* rutile tungsten dioxide: WC calculated energy gap 0.00 eV